Calculated properties

When an H atom (neighbours Ga at 1.61 Å (which has 3 O), In at 2.07 Å (4 O); nearest O at 2.46 and 2.53 Å) at an O vacancy holding one H (charge 0; as H on metal; the missing O was bonded to 2 In and 2 Ga; nearest metals In at 1.8 Å, Ga at 2.1 Å, In at 2.5 Å, Ga at 2.9 Å and In at 3.0 Å) in a-In-Ga-O (cation ratio In:Ga = 2:1) is calculated with HSE06 on r2SCAN geometries (remark: not checked against measurements; a learned potential made the glass; it may ionize in a larger cell; this form is never the stable one in HSE06), the Fermi contact term of the ¹H hyperfine interaction is 101 MHz, the ¹H hyperfine interaction along the principal axis of weakest coupling is 94.0 MHz, the principal hyperfine parameter A_ii of ¹H (second largest in magnitude) is 97.0 MHz and the principal value of A(¹H) with the largest magnitude is 112 MHz.
When an H that isn't a hydroxyl's at an O vacancy holding one H (charge 0; with one electron trapped on metals) in amorphous InGaZnO4 with a low mass density of 4.75 g cm⁻³ is calculated with r²SCAN (remark: not checked against measurements; a learned potential made the glass; such forms are almost never the stable ones; some sites may ionize in a larger cell; some sites have a separate and much higher structure than the next lower charge's), the ⟨A_iso⟩ for ¹H over the 6 sites bonded to 1 In plus 1 Ga is 25 MHz and the ⟨A_iso⟩ for ¹H over the 5 sites bonded to 1 In plus 1 Zn is 46 MHz.